At the r2SCAN+U level, CuSO4 (copper(II) sulfate) (space group #2) shows a copper 3d occupation number per atom of 9.2, a centroid of the occupied Cu 3d PDOS (E_VBM = 0) of -3.44 eV, a sulfur 3p occupation number per atom of 1.2, a centroid of the occupied S 3p PDOS (E_VBM = 0) of -6.57 eV, an oxygen 2p occupation number per atom of 4.9 and a centroid of the occupied O 2p PDOS (E_VBM = 0) of -3.34 eV.
According to r2SCAN+rVV10, As2 Ge1 S6 Tl2 (space group #147) has a formation energy relative to the convex hull of 33 meV/atom, a cohesive energy (E_coh) of 3.36 eV atom⁻¹, a theoretical density of 5.23 g/cm^3 and a formation energy per atom including spin-orbit coupling of -0.294 eV atom⁻¹.
According to r²SCAN, BaCoGa4 (space group Pmma) has a N(EF) of 0.41 per eV per atom.
According to r2SCAN+rVV10 shifted to the HSE06 gap, C10H10Cl6OZr (space group P-1) has a RI (long-wavelength limit) of 1.81, an ion-clamped dielectric constant of 3.28, a refractive index at 589 nm of 1.87, a long-wavelength refractive-index anisotropy of 0.187, a double refraction for 589 nm light of 0.239 and a νd of 17.
According to r²SCAN, Ge3 Ni1 Sc4 (space group #25) has a ρ × λ (worst axis) of 42.0 ×10⁻¹⁶ Ω m².
At the r2SCAN+rVV10 level, K3 Pa1 Pu2 S6 (space group #12) shows a magnitude of ms(Pa) with SOC of 0.93 μB, a magnitude of ms(Pu) with SOC of 4.77 μB and a total spin moment M_spin with spin–orbit coupling (SOC) of 11.61 μB per formula unit.
At the r2SCAN+U level, Bi3 Mn1 O6 (space group #36) shows a CBM effective mass of 2.80 m₀.
According to r²SCAN, La12Co6Sb (space group Im-3) has a calculated energy gap including spin-orbit interaction of 0.00 eV.
According to r²SCAN, Al2 La1 Y4 (space group #166) has a reflectance at 450 nm of 55 %, a reflectance at 550 nm of 59 %, a reflectance at 633 nm of 57 % and a reflectance at 650 nm of 57 %.
According to r²SCAN, Au1 Hf2 N1 Sc1 (space group #123) has a volume of 16.8 Å3/atom.
According to r²SCAN, Eu1 Na1 O4 Si1 (space group #62) has a net magnetization of 0.74 T.
At the r²SCAN level, Y2NiIr3Ge4 (space group P-4m2) shows a distance between the nearest iridium and germanium atoms of 2.42 Å, a distance between the nearest nickel and germanium atoms of 2.45 Å and a distance between the nearest yttrium and iridium atoms of 3.16 Å.
At the r²SCAN level, Cr1 Se3 Ti1 (space group #11) shows a magnitude of the Ti quadrupole coupling constant of 18.6 MHz and a highest NQR transition frequency for Ti of 3.90 MHz.
According to r²SCAN, Cr2 O8 Rb3 Tl1 (space group #164) has a rubidium 4p occupation number per atom of 6.0, a centroid of the occupied Rb 4p PDOS (E_VBM = 0) of -9.05 eV, a thallium 6s occupation number per atom of 1.8, a centroid of the occupied Tl 6s PDOS (E_VBM = 0) of -2.50 eV, a thallium 6p occupation number per atom of 0.5 and a centroid of the occupied Tl 6p PDOS (E_VBM = 0) of -3.40 eV.
At the r²SCAN level, tetragonal spinel CuRh2O4 shows a G-modulus of 47.7 GPa, a tensile modulus of 131 GPa, a ν of 0.38, a theoretical density of 7.27 g/cm^3, a bulk modulus −V(∂P/∂V) of 162 GPa and a universal anisotropy index A^U of 0.68.
At the r²SCAN level, Au2 Rb6 S1 (space group #58) shows an electric field gradient Vzz at S of 0.78 ×10²¹ V/m², an EFG asymmetry parameter η at the S site of 0.20, a magnitude of the S quadrupole coupling constant of 1.30 MHz and a highest NQR transition frequency for S of 0.655 MHz.
At the r²SCAN level, Fe2 O3 Pr2 S2 (space group #139) shows an electron density-of-states effective mass of 15 m₀, an effective DOS Nc (T = 300 K) of 1.4e+21 cm⁻³, a splitting between the lowest CB and the next like-spin CB of 0.54 eV, an effective mass (holes) of 5.7 m₀, a hole density-of-states effective mass of 7.0 m₀ and an effective DOS Nv (T = 300 K) of 4.6e+20 cm⁻³.
At the r2SCAN+rVV10 level, Br5 La4 Re1 (space group #12) shows a partial DOS of La 5d states at EF per eV and La atom of 0.81, a partial DOS of La 4f states at EF per eV and La atom of 0.079, a partial DOS of Re 5d states at EF per eV and Re atom of 0.29 and a partial DOS of Br 4p states at EF per eV and Br atom of 0.054.
At the r²SCAN level, Ir1 Ti4 W1 (space group #164) shows a titanium 3d occupation number per atom of 2.9, an occupied Ti 3d band center relative to the Fermi level of -1.68 eV, a tungsten 5d occupation number per atom of 5.2, an occupied W 5d band center relative to the Fermi level of -1.92 eV, an iridium 5d occupation number per atom of 7.9 and an occupied Ir 5d band center relative to the Fermi level of -3.69 eV.
According to r2SCAN shifted to the HSE06 gap, F1 Mn1 Sb1 Sr1 (space group #129) has a RI (long-wavelength limit) of 2.78, an ion-clamped dielectric constant of 7.72, a refractive index at 589 nm of 3.16, a long-wavelength refractive-index anisotropy of 0.289, a double refraction for 589 nm light of 0.253 and an optical absorption edge at 1 μm⁻¹ (direct transitions only) of 1.56 eV.
According to r²SCAN, Au1 Pt3 Sn4 Y2 (space group #115) has an interband ε2 at 0.5 eV of 31, an interband ε2 at 0.75 eV of 25, an interband ε2 at 1 eV of 22, an interband ε2 at 1.25 eV of 19, an interband ε2 at 1.5 eV of 15 and an interband ε2 at 2 eV of 17.
At the r2SCAN+rVV10 level, Cl5 Cu1 K2 Mg1 (space group #36) shows an electron density-of-states effective mass of 0.42 m₀, an effective DOS Nc (T = 300 K) of 6.9e+18 cm⁻³, an energy separation to the next conduction band of 0.88 eV, an effective mass (holes) of 4.3 m₀, a hole density-of-states effective mass of 6.3 m₀ and an effective DOS Nv (T = 300 K) of 4e+20 cm⁻³.
According to r²SCAN, EuFe2As2 (europium iron arsenide) (space group #139) has a ρ × λ (worst axis) of 78.9 ×10⁻¹⁶ Ω m².
At the r2SCAN+rVV10 level, C18H15Cl2NO3 (space group P-1) shows a carbon 2p occupation number per atom of 2.7, a centroid of the occupied C 2p PDOS (E_VBM = 0) of -4.89 eV, a hydrogen 1s occupation number per atom of 0.7, a centroid of the occupied H 1s PDOS (E_VBM = 0) of -5.27 eV, an oxygen 2p occupation number per atom of 4.5 and a centroid of the occupied O 2p PDOS (E_VBM = 0) of -3.77 eV.